DFT results

DFT-r2SCAN predicts that an O atom (bonded to 2 In, 1 Ga and 1 Zn; to 1 In, 1 Ga and 1 Zn without the defect; 3.87 Å from the defect) at an O vacancy holding one H (charge -1; as H on metal; the missing O was bonded to 2 In and 2 Zn; nearest metals Zn at 1.6 Å, Zn at 2.2 Å, In at 2.3 Å, In at 2.6 Å and Zn at 3.1 Å) in InGaZnO₄ in the amorphous state (remark: such values missed their lab check; a learned potential made the glass; it may ionize in a larger cell; metals trap two of the electrons, and in HSE06 such forms are almost never as stable as charge +1; includes a lasting rearrangement of the glass) has a quadrupole coupling C_Q of ¹⁷O of 3.52 MHz and a field-gradient asymmetry η of 0.27.
PBEsol + Landauer transport predicts that Mn on the Ru site at the Σ3 (112)[11̄0] symmetric tilt grain boundary of CsCl-type RuAl (number of solute atoms per unit GB area = 2.29 nm⁻²) (remark: the same calculation in r2SCAN missed its lab check on pure metals' clean boundaries; what a magnetic solute adds depends strongly on the functional; may not be converged) has a specific resistance of one spin channel alone (spin up) of 1.78 fΩ m² and a specific resistance of one spin channel alone (spin down) of 1.88 fΩ m².
ωB97M-V//ωB97X-D3(BJ) predicts that gaseous MoSCl4 (name: tetrachlorosulfidomolybdenum) has a change in the cation's energy on relaxing from the neutral's geometry (the cation is rearranged) of -1.87 eV and a change in the anion's energy on relaxing from the neutral's geometry of -0.25 eV.
PBEsol ΔSCF on r2SCAN+rVV10 geometries gives a surface Ti atom (bonded to 8 Si, and to C of the adsorbate; level with the adsorbate-free surface's top heavy atom) beside reacted SiHMe3 (split into C3H9Si (on Si and Ti) and H (on Si and Ti)) on pristine C54 TiSi₂(001) (θ = 0.64 nm⁻²) (remark: its lab check passed, but had no case like this; the thin slab distorts; the surface is metastable, as it has a lower form; its calibration, in a metal, may not carry over; other products may be lower) a core-level Ti 2p3/2 binding energy (from the Fermi level, calibrated to one measured line) of 453.91 eV.
transition-state theory on ωB97M-V//PBE0-D3(BJ) gives the gas-phase reaction V(OiPr)4 → V(OH)(OiPr)3 + propene (remark: not checked against measurements) a log10 of the high-pressure rate constant in s⁻¹ (200 °C) of -13.5, a log10 of the high-pressure rate constant in s⁻¹ (300 °C) of -8.6 and a log10 of the high-pressure rate constant in s⁻¹ (400 °C) of -5.2.
DFT-PBEsol gives rock salt GaN with Zr on 6.25% of the cation sites and compensating vacancies on 2.08% of the cation sites (stress-free, one quasi-random Ga44Zr3N48 cell) (remark: the same calculation in HSE06 missed its lab check) a calculated band gap (counting any defect levels) of 0.61 eV.
optB88-vdW//r2SCAN+rVV10 predicts that the reaction Mo(CO)6 → Mo(CO)5* + CO* at a full inhibitor layer of trimethylamine (bound by NMe3 → C3H8N* + ½ H2; 3.3 per nm²) on bare (110) face of molybdenum (1.54 nm² periodic slab model) (remark: not checked against measurements) has a reaction energy (from the separated reactants to the adsorbed products) of -1.98 eV.
DFT-r2SCAN predicts that a Zn atom (bonded to 3 O; to 4 O without the defect; 2.48 Å from the defect) at an O vacancy (charge +2; the missing O was bonded to 4 Zn; nearest metals Zn at 2.4 Å, Zn at 2.5 Å, Zn at 2.5 Å, Zn at 2.7 Å and Zn at 3.6 Å) in amorphous Ga-Zn oxide (Ga:Zn = 1:5) (remark: not checked against measurements; a learned potential made the glass; without the cell's charged background, about 0.2 eV higher per unit of positive charge; with the core hole its sign may differ) has an initial-state Zn 1s binding-energy shift (relative to its element's mean in the defect-free film) of 0.90 eV and an initial-state Zn 1s binding-energy shift (relative to the same atom without the defect) of 1.08 eV.
HSE06-D3(BJ)//r2SCAN+rVV10 predicts that bis(cyclopentadienyl)dimethylhafnium adsorbed on a full inhibitor layer of trimethoxy(propyl)silane (bound by Si(nPr)(OMe)3 + H* → SiC5H13O2* + CH4O; 2.8 per nm²) on amorphous SiO2 with 4.1 OH per nm² (1.45 nm² cell) (remark: not checked against measurements; one patch of a glass that a learned potential made; the slab has a lower form) has a molecular adsorption energy (negative if bound) of -0.64 eV.
DFT-r2SCAN predicts that a C_O-Hᵢ pair in ordered Hf₀.₅Zr₀.₅O₂ (space group #7) (polar orthorhombic phase, Hf and Zr in alternate (001) planes, charge +3, at a 3-fold site of O, C1 symmetry, local vibrational mode: the 5th highest of 5, an asymmetric O-C-O stretch) (remark: the structure may be metastable in r2SCAN) has a share of the mode's kinetic energy (on the defect's C) of 0.61, a share of the mode's kinetic energy (on an O 1.46 Å from the defect's C) of 0.23, a share of the mode's kinetic energy (on an O 1.44 Å from the defect's C) of 0.08 and a share of the mode's kinetic energy (on the defect's H) of 0.03.
scalar-relativistic MP2 predicts that an isolated pair of neutral Ni and Hf atoms (lowest electronic state found, relative to the separate atoms) (remark: not checked against measurements; lacks spin-orbit coupling, which matters here; less sure, as one determinant describes the pair poorly; far from CCSD(T), as second order isn't enough) has an interaction energy (1.5 Å apart) of 3.750 eV and an interaction energy (2 Å apart) of -5.276 eV.
PBEsol + Boltzmann transport with a constant mean free path gives SrHg₂ (space group #191) (after r2SCAN structural relaxation) (remark: the same calculation in r2SCAN missed its lab check; the lattice has imaginary phonons at 295 K in one or more functionals) an apparent carrier density from the size of the mean Hall coefficient at 295 K of 8.10 ×10²² cm⁻³ and a Hall mobility at 295 K per nm of mean free path of 0.505 cm²/(V s).
DFT-r2SCAN predicts that a P_Si-V_C pair in 3C-SiC (3C polytype, charge +2, C3v symmetry) has a mean distance from P to 3 C neighbours (for the defect's P) of 1.826 Å and a net spin moment of 1 μB.
LAK on r2SCAN geometries predicts that InGaZnO4 (R3m) with W on 25% of the In sites (3.1×10²¹ cm⁻³) (crystal with Ga and Zn in separate layers, periodic array of neutral dopants, at the undoped r2SCAN lattice, no spin-orbit coupling) (remark: the same calculation in HSE06 missed its lab check; dopant states pin the Fermi level, so the carrier count is an estimate) has a rise of the absorption edge (undoped host with as many electrons in rigid bands) of 0.684 eV, an optical effective mass (undoped host with as many electrons in rigid bands) of 0.345 m_e and a unscreened plasma energy (undoped host with as many electrons in rigid bands) of 1.26 eV.
rev-vdW-DF2 gives CF₃* on N-precovered Rh(111), 4.0 N nm⁻² (periodic surface cell of 1.01 square nanometres) a shortest bond from adsorbate C to surface Rh of 2.05 Å and a longest F-C bond length within the adsorbate of 1.37 Å.
r2SCAN on HSE06 geometries predicts that C on O's site next to N on O's site in α-Al2O3 (space group R-3c) (charge +1, spin 1, about C1 symmetry, nucleus: Al with 5 O at 1.86 to 1.99 Å and 1 C at 2.02 Å, 2.02 Å from the atom with the most spin) (remark: the ground state is unsure; the isotropic part lacks core polarization) has an isotropic ²⁷Al hyperfine coupling a of 60.8 MHz and an axial ²⁷Al hyperfine coupling b (A∥ = a + 2b) of 6.95 MHz.
rev-vdW-DF2 gives SiBr₄ adsorbed on Si-terminated t-WSi₂(112) (remark: this method missed its lab check on binding energies) a harmonic free energy of adsorption at 10 Pa (200 °C) of 0.75 eV, a harmonic free energy of adsorption at 10 Pa (300 °C) of 1.00 eV and a harmonic free energy of adsorption at 10 Pa (400 °C) of 1.25 eV.
ωB97M-V//ωB97X-D3(BJ) predicts that the gas-phase reaction WF6 + HOSiH2OSiH2OH → W(OSiH2OSiH2OH)F5 + HF (path: proton relay through the neighboring OH; second reactant: a molecular model of a pair of neighbouring silanols; surface modeled: silica) (remark: not checked against measurements; the direct proton transfer may be lower) has an activation enthalpy at 298 K (from separated reactants, singlet path) of 46.9 kJ/mol.
ωB97M-V//ωB97X-D3(BJ) predicts that the reaction RuO₂F⁺(g) → RuO₂⁺(g) + F(g) (remark: not checked against measurements; the double hybrid and the other functionals disagree; a ground state's spin is unsure) has a dissociation energy at 0 K of 2.96 eV.
ωB97M-V//ωB97X-D3(BJ) gives the gas-phase ion-pair dissociation e⁻ + MgBr(NH₂) → Mg(NH₂)⁺ + Br⁻ + e⁻ (remark: not checked against measurements) a thermochemical threshold energy at 0 K of 8.01 eV.
rev-vdW-DF2 predicts that Pt(CH₃) on Pt(111) (remark: this method missed its lab check) has a formation energy (against Pt(s), CH4(g) and H2(g)) of 1.12 eV.
RPBE predicts that vacancy-trapped oxygen in Ni (space group #225) (ferromagnetic phase, 4 Ni in the first coordination shell of O) (remark: not checked against measurements) has a binding energy of interstitial O to the vacancy (positive if they attract, without zero-point energy) of 1.20 eV and a binding energy of interstitial O to the vacancy (positive if they attract, with zero-point energy) of 1.23 eV.
rev-vdW-DF2 gives the conversion of Al(N(CH₃)₂)F(ad) to AlF(ad) + N(CH₃)₂(ad) on the mixed Al/Co termination of CoAl(110) (remark: this method missed its lab check) an activation barrier from the adsorbed reactant of 0.52 eV.
TASK predicts that an O vacancy near the interfaces of HfO₂ over SiO₂ on Si(110) (Hf-coordinated site (CN = 4) in a-HfO₂, d = 2.9 Å from interface 2, the first SiO₂/HfO₂ junction) (remark: one site in one model; one charge is only metastable; the glass itself may hold the carrier; the defect moves or rebonds away from this site; a nearby site is lower; a lower state of another sort isn't counted; a lower structure may be missing; the same calculation in HSE06 missed its lab check) has a transition level above valence band of Si (+2/0) of 1.94 eV.
r2SCAN + T-matrix and Boltzmann transport gives Zn_Ga in beta-Ga₂O₃ (tetrahedrally coordinated Ga site, charge state -1, free-carrier scattering neglected, defect concentration 1 × 10²⁰ cm⁻³, directionally averaged) (remark: this method missed its lab check on dopants that give free carriers; the defect's scattering is probably a little low) a lattice thermal conductivity at 300 K (with only the defect's force-constant change) of 17.6 W/(m K).
r2SCAN+rVV10 gives one Sb atom on a free-standing trigonal-prismatic (1H) WS₂ monolayer lacking one S atom in the upper face and the S atom directly beneath it (adatom at its binding site) a Bader charge of Sb of 0.14 e, a Hirshfeld moment of Sb of 0.29 μB, a net spin moment of 1 μB and a shortest Sb-W distance of 2.78 Å.
optB88-vdW//rev-vdW-DF2 predicts that the reaction Ni(tmeda)Cl2* → Ni(CH3N(CH3)CH2CHN(CH3)CH3)Cl2* + H* on Al/Ni-terminated NiAl(110) precovered with 12.2 Al per nm² (1.64 nm² cell, tmeda: tetramethylethylenediamine) (remark: the same calculation in rev-vdW-DF2 missed its lab check on clean surfaces' barriers; an adsorbed state may be short-lived; it may split as it lands; the surface itself rearranges; only an estimate, as no saddle converged) has an activation barrier from the adsorbed reactant of 0.95 eV.
RPBE on rescaled r2SCAN geometries gives a free-standing 0.72 nm thick (110) film of Al3Sc (space group Pm-3m) (5 atomic layers, both faces Al-terminated, with 4.2 Cl atoms/nm² adsorbed in an ordered layer on the top face) a density of states at the Fermi level (per atom of the conductor) of 0.419 states/(eV atom).
transition-state theory on rev-vdW-DF2//r2SCAN+rVV10 predicts that the reaction HfCp(NMe2)3 → C11H22HfN3* + H* (by C-H scission; HfCp(NMe2)3 = (cyclopentadienyl)tris(dimethylamido)hafnium) at a full inhibitor layer of aniline (bound by aniline → C6H6N* + ½ H2; 2.0 per nm²), less one molecule per cell, on bare (110) face of tungsten (10 Pa gas pressure, 1.48 nm² cell) (remark: not checked against measurements; an unconfirmed saddle; with estimated vibrations) has a log10 of the net rate per site in s⁻¹, ignoring competing reactions (150 °C) of 4.0, a log10 of the net rate per site in s⁻¹, ignoring competing reactions (250 °C) of 4.1 and a log10 of the net rate per site in s⁻¹, ignoring competing reactions (350 °C) of 3.6.
PBEsol ΔSCF on r2SCAN+rVV10 geometries predicts that a C atom (in C5H5Co; bonded to H, 2 C and Co; one of 5 alike) of the adsorbed product of the step Co(C5H5)(CO)* → Co(C5H5)* + CO* (earlier: CoCp(CO)2 dissociates at its bond to CO) on adsorbate-free Ru (0001) facet (θ = 0.99 nm⁻²) (remark: not checked against measurements; not fully relaxed in its magnetic state; may be in another magnetic state; the product may have lower forms) has a core-level C 1s binding-energy shift (relative to C bonded to H, 2 C and Co in gaseous CoCp(CO)2, after adding the adsorbate-free surface's work function) of -1.58 eV.
transition-state theory on r2SCAN+rVV10 gives the reaction N-H* + MoF6 → N-MoF5* + HF on amorphous Si₃N₄ film surface with NH₂ and NH site densities of 4.3 and 4.3 nm⁻², respectively (10 Pa gas pressure, 1.16 nm² cell) (remark: this method missed its lab check on sticking probabilities; a lower path may exist; its edge-sharing tetrahedra may be unusually reactive; one patch of a glass that a learned potential made; the slab has a lower form) a Arrhenius activation energy of the reaction from the adsorbed state (250 °C) of 0.49 eV, a log10 of the prefactor of the reaction from the adsorbed state in s⁻¹ (250 °C) of 12.1, a log10 of the rate constant of the reaction from the adsorbed state in s⁻¹ (250 °C) of 7.3, a log10 of the reverse rate constant in s⁻¹ (250 °C) of 10.5 and a log10 of the reaction probability per collision (250 °C) of -0.2.
transition-state theory on ωB97M-V//r2SCAN+rVV10 gives the reaction Hf(NMe2)4 → HfC8H24N4(H)* (in which the surface's O-H bond parts, with what it took from the surface in brackets; Hf(NMe2)4 = tetrakis(dimethylamido)hafnium) at a full inhibitor layer of hexanethiol (bound by HexSH + OH* → C6H13S* + H2O; 4.2 per nm²), less one molecule per cell, on a-HfO₂ with an OH site density of 6.7 sites/nm² (10 Pa gas pressure, 1.19 nm² cell) (remark: not checked against measurements; from a constrained structure, not a true saddle; one patch of a glass that a learned potential made; the reference layer relaxed to a lower form; the top may be a constrained point on the way into the layer; with estimated vibrations) a Arrhenius activation energy of the reaction from the adsorbed state (250 °C) of 0.45 eV, a log10 of the rate constant of the reaction from the adsorbed state in s⁻¹ (250 °C) of 7.7, a log10 of the reverse rate constant in s⁻¹ (250 °C) of 10.2 and a log10 of the forward rate per site in s⁻¹, ignoring the reverse reaction (250 °C) of 0.4.